HSE06 on r²SCAN+rVV10 geometries predicts that Mg/Ta co-doped zinc-blende AlN (8.33% Mg and 4.17% Ta, as fractions of cation sites) (fully relaxed Al42Mg4Ta2N48 supercell, one special quasi-random structure) (remark: not checked against measurements) has an energy relative to the wurtzite phase of 98.9 meV per formula unit.
r²SCAN+rVV10 predicts that planar-constrained hexagonal h-GaN with 50% of the cations replaced by Er (fully relaxed Ga24Er24N48 supercell, one special quasi-random structure) (remark: not checked against measurements) has an energy relative to the wurtzite phase of 140.8 meV per formula unit.
r²SCAN+rVV10 predicts that layered hexagonal GaN alloyed with Li and Nb (8.33% and 8.33% of the cation sublattice, respectively), flat layers imposed (fully relaxed Ga40Li4Nb4N48 supercell, one special quasi-random structure) (remark: not checked against measurements) has an energy relative to the wurtzite phase of 263.6 meV per formula unit.
HSE06 on r²SCAN+rVV10 geometries predicts that B1-phase AlN with Er occupying 16.7% of cation sites (fully relaxed Al40Er8N48 supercell, one special quasi-random structure) (remark: the same calculation in r2SCAN+rVV10 missed its lab check) has an energy relative to the wurtzite phase of 362.9 meV per formula unit.
r²SCAN+rVV10 predicts that rock salt Ga0.75Sc0.25N with In on 2.08% of the cation sites (stress-free, one quasi-random Ga35Sc12InN48 cell) (remark: this method missed its lab check) has an energy relative to the wurtzite phase of 468.5 meV per formula unit.
r²SCAN predicts that layered hexagonal GaN alloyed with Mg and Si (8.33% and 8.33% of the cation sublattice, respectively), flat layers imposed (fully relaxed Ga40Mg4Si4N48 supercell, one special quasi-random structure) (remark: not checked against measurements) has an energy relative to the wurtzite phase of 448.2 meV per formula unit.
HSE06 on r²SCAN+rVV10 geometries predicts that B1-phase Al0.83Sc0.17N with In occupying 16.7% of cation sites (fully relaxed Al32Sc8In8N48 supercell, one special quasi-random structure) (remark: the same calculation in r2SCAN+rVV10 missed its lab check) has an energy relative to the wurtzite phase of 327.6 meV per formula unit.
HSE06 on r²SCAN+rVV10 geometries gives layered hexagonal (held flat) ZnO with uncompensated vacancies on 2.08% of the O sites (σ = 0, Zn48O47 supercell) (remark: not checked against measurements) an energy relative to the wurtzite phase of 131.9 meV per formula unit.